DFT results

ordered Sc0.4In0.2Al0.4N (R-3m)
functional: DFT-PBE
ΘD (elastic): 743.3 K

Ga4P2AsSb (Cm)
functional: PET-MAD-S 1.6 (machine-learned potential)
ΘD (elastic): 335.8 K

Al2InAsP2 (Cm)
functional: PET-OMAD-S (machine-learned potential)
ΘD (elastic): 359.4 K

Mg2ZnSTe2 (P3m1)
functional: DFT-PBE
ΘD (elastic): 203.0 K

Al2TlP3 (I-4m2)
functional: DFT-PBE
ΘD (elastic): 349.7 K

wurtzite GaAs (P63mc)
functional: PBE+D4
ΘD (elastic): 329.6 K
experiment: GaAs (cubic, F-43m): Debye temperature 344 K

SnP (P-3m1)
functional: DFT-PBEsol
ΘD (elastic): 214.8 K

Co2MnGe (Fm-3m)
functional: DFT (LDA)
ΘD (elastic): 503.6 K